Calculated properties

Task: estimate the r2SCAN meta-GGA result for the (001) surface of tetragonal ZrSi (space group I41/amd, No. 141).
Answer: work function 3.16 eV

Q: What does r2SCAN meta-GGA give for the (110) surface of Heusler Fe2VAl (without spin polarization)?
A: The work function is 4.78 eV.

Q: What does r2SCAN meta-GGA give for the (210) surface of LiNb6Ir (space group Pm-3)?
A: The work function is 3.99 eV.

Q: What does r2SCAN meta-GGA give for the (001) surface of tetragonal Sr4Ti4N7 (space group P-42m, No. 111)?
A: The work function is 1.84 eV.

Q: What does r2SCAN meta-GGA give for the (130) surface of orthorhombic MnNiSn (space group Cmcm, No. 63)?
A: The work function is 4.55 eV.

Task: estimate the r2SCAN meta-GGA result for the (102) surface of Ti2Ru4BeSi (space group I41/amd).
Answer: work function 4.58 eV

Q: What does r2SCAN meta-GGA give for the (021) surface of orthorhombic Ir2Pt6BeSi3 (space group Cmmm, No. 65)?
A: The work function is 5.11 eV.

Task: estimate the r2SCAN meta-GGA result for the (101) surface of orthorhombic Sc6Au5 (space group Immm, No. 71).
Answer: work function 3.48 eV

Q: What does r2SCAN meta-GGA give for the (10-12) surface of hexagonal Tb2Fe3Al (space group P63/mmc, No. 194)?
A: The work function is 3.01 eV.

Q: What does r2SCAN meta-GGA give for the (102) surface of tetragonal SmNi2P2 (space group I4/mmm, No. 139) (without spin polarization)?
A: The work function is 4.13 eV.

Q: What does r2SCAN meta-GGA give for the (110) surface of tetragonal InPb2Bi (space group I4/mmm, No. 139)?
A: The work function is 3.97 eV.

Q: What does r2SCAN+rVV10 give for the (10-10) surface of hexagonal TlMo3Te3 (space group P63/m, No. 176)?
A: The work function is 3.83 eV.

Q: What does r2SCAN meta-GGA give for the (100) surface of cubic FePtP6 (space group Pn-3, No. 201) (without spin polarization)?
A: The work function is 4.89 eV.

Task: estimate the r2SCAN+rVV10 result for the (101) surface of ThCu5Sn (space group Pnma).
Answer: work function 4.38 eV

Q: What does r2SCAN meta-GGA give for the (112) surface of tetragonal PdCu3Zn4 (space group I4/mmm, No. 139)?
A: The work function is 4.53 eV.

Task: estimate the r2SCAN+rVV10 result for the (2-1-12) surface of TlGe2Te3 (space group P-31m).
Answer: work function 4.66 eV